According to r²SCAN+rVV10, Al-doped polar orthorhombic Hf0.5Zr0.5O2 (Pca2₁) with Al on 12.5% of cation sites and charge-compensating vacancies on 3.12% of O sites (biaxially strained (0%) (001) film, one Hf14Zr14Al4O62 special quasi-random supercell, monodomain state, direction 1 the long axis and direction 3 the polar axis, with P measured from fluorite) (remark: a more distorted form of the stress-free polar phase is lower; linear only in small strains) has an e33 (clamped-ion) of 0.48 C/m2, an internal-strain contribution to the piezoelectric constant e33 of -5.37 C/m2 and an elastic stiffness coefficient C33, clamped-ion contribution of 446 GPa.

According to r²SCAN+rVV10, Te-alloyed polar Pca2₁ HfO2 with Te on 6.25% of cation sites (stress-free, one Hf30Te2O64 SQS, monodomain, 1 = long axis, 3 = polarization direction with fluorite as the nonpolar reference) has an e33 (clamped-ion) of 0.63 C/m2, an internal-strain contribution to the piezoelectric constant e33 of -1.68 C/m2 and an elastic stiffness coefficient C33, clamped-ion contribution of 442 GPa.

According to r²SCAN+rVV10, polar orthorhombic (Pca21) HfO2 with Sc on 3.12% of the cation sites and Nb on 3.12% of the cation sites (stress-free, one Hf30ScNbO64 SQS, monodomain, 1 = long axis, 3 = polarization direction with fluorite as the nonpolar reference) has an e33 (clamped-ion) of 0.63 C/m2, an internal-strain contribution to the piezoelectric constant e33 of -2.01 C/m2 and an elastic stiffness coefficient C33, clamped-ion contribution of 453 GPa.

At the r²SCAN+rVV10 level, Ce-alloyed polar Pca2₁ HfO2 with Ce on 12.5% of cation sites (biaxially strained (+2%) (111) film, one Hf28Ce4O64 special quasi-random supercell, monodomain state, direction 1 the long axis and direction 3 the polar axis, with P measured from fluorite) shows an e33 (clamped-ion) of 0.60 C/m2, an internal-strain contribution to the piezoelectric constant e33 of -2.14 C/m2 and an elastic stiffness coefficient C33, clamped-ion contribution of 417 GPa.

At the r²SCAN+rVV10 level, substoichiometric polar Pca2_1 HfO2 with uncompensated oxygen vacancies occupying 1.56% of the O sublattice (epitaxial (111) film, -2% in-plane biaxial strain, Hf32O63 supercell, single domain, 1 = long axis, 3 = direction of P with fluorite as reference) shows an e33 (clamped-ion) of 0.63 C/m2, an internal-strain contribution to the piezoelectric constant e33 of -2.52 C/m2 and an elastic stiffness coefficient C33, clamped-ion contribution of 469 GPa.

At the r²SCAN+rVV10 level, Sr-Ti co-doped wurtzite AlN with 4.17% Sr and 4.17% Ti on the cation sites (zero external stress, random alloy modelled by one Al44Sr2Ti2N48 SQS, no domain walls) shows an e33 (clamped-ion) of -0.48 C/m2, an internal-strain contribution to the piezoelectric constant e33 of 2.11 C/m2 and an elastic stiffness coefficient C33, clamped-ion contribution of 441 GPa.

According to r²SCAN+rVV10, wz-ZnO with a cation-site Mg concentration of 50% ((0001) film, 0% biaxial strain, one Zn24Mg24O48 SQS, single-domain) has an e33 (clamped-ion) of -0.39 C/m2, an internal-strain contribution to the piezoelectric constant e33 of 1.93 C/m2 and an elastic stiffness coefficient C33, clamped-ion contribution of 283 GPa.

At the r²SCAN+rVV10 level, Te-alloyed polar Pca2₁ Hf0.5Zr0.5O2 with Te on 12.5% of cation sites (stress-free, one Hf14Zr14Te4O64 SQS, monodomain, 1 = long axis, 3 = polarization direction with fluorite as the nonpolar reference) (remark: functionals disagree widely) shows an e33 (clamped-ion) of 0.64 C/m2 and an internal-strain contribution to the piezoelectric constant e33 of -1.42 C/m2.

At the r²SCAN+rVV10 level, wurtzite AlN with Zn on 8.33% of the cation sites and Si on 8.33% of the cation sites ((0001) film at -2% biaxial strain, one quasi-random Al40Zn4Si4N48 cell, single domain) shows an e33 (clamped-ion) of -0.57 C/m2, an internal-strain contribution to the piezoelectric constant e33 of 1.64 C/m2 and an elastic stiffness coefficient C33, clamped-ion contribution of 527 GPa.

At the r²SCAN+rVV10 level, polar orthorhombic (Pca21) HfO2 with Ca on 3.12% of the cation sites and compensating vacancies on 1.56% of the O sites ((111) film at 0% biaxial strain, one quasi-random Hf31CaO63 cell, single domain, axis 1 the long one and 3 along the polarization as counted from fluorite) shows an e33 (clamped-ion) of 0.58 C/m2, an internal-strain contribution to the piezoelectric constant e33 of -1.88 C/m2 and an elastic stiffness coefficient C33, clamped-ion contribution of 444 GPa.

At the r²SCAN+rVV10 level, Mg-Ge co-doped wurtzite AlN with 12.5% Mg and 12.5% Ge on the cation sites (zero external stress, random alloy modelled by one Al36Mg6Ge6N48 SQS, no domain walls) shows an e33 (clamped-ion) of -0.44 C/m2, an internal-strain contribution to the piezoelectric constant e33 of 1.85 C/m2 and an elastic stiffness coefficient C33, clamped-ion contribution of 455 GPa.

According to r²SCAN+rVV10, Cd-doped polar orthorhombic Hf0.5Zr0.5O2 (Pca2₁) with Cd on 9.38% of cation sites and charge-compensating vacancies on 4.69% of O sites (stress-free, one Zr15Hf14Cd3O61 SQS, monodomain, 1 = long axis, 3 = polarization direction with fluorite as the nonpolar reference) (remark: the polar phase is strongly distorted; a more distorted form of the stress-free polar phase is lower; functionals disagree widely) has an e33 (clamped-ion) of 0.43 C/m2 and an internal-strain contribution to the piezoelectric constant e33 of -0.92 C/m2.